DFT results

CBr2Se4 in Pna21, no. 33 by rVV10 → hole mass (harmonic mean over directions) 3.278 m_e
MoFe4Au in F-43m, no. 216 by TM (remark: doubtful) → net magnetic moment 1.09 μB per atom
Nb3Pt4 in I4/mmm, no. 139 by RPA@r2SCAN → formation energy -0.65 eV per atom
Pb3SnS4 in C2/c, -1.5% uniaxial strain along [001], other dimensions held by HSE06 hybrid DFT → mean distance to the nearest neighbour 2.919 Å
yttrium hexaboride in Pm-3m, no. 221 by mBEEF → density of states within about 0.2 eV of the Fermi level 0.117 states/eV per atom
CoIn2Ni2 in I4mm, no. 107 by DFT (PBEsol) → volume 14.0 Å³ per atom
Sc4Ir3Pd in Cmmm, no. 65 by rSCAN → calculated band gap 0.00 eV
ordered Cs2Rb0.5K0.5As in P-6m2, no. 187, in the Cs4RbKSb2 lattice by HSE06 hybrid DFT → calculated smallest direct gap 0.423 eV
CoNiCu in P3m1, at 12 GPa by DFT-LDA → volume 9.9 Å³ per atom
MoCoSi4 in R-3m, no. 166 by r2SCAN meta-GGA → volume 14.1 Å³ per atom
Ga6Se5S in P3m1, no. 156 by HSE06+D3(BJ) → calculated smallest direct gap 1.894 eV
LiAgTlAlS4 in I-4 by PET-OMat-S (machine-learned potential) (remark: without LO-TO splitting) → highest zone-center phonon frequency 406 cm⁻¹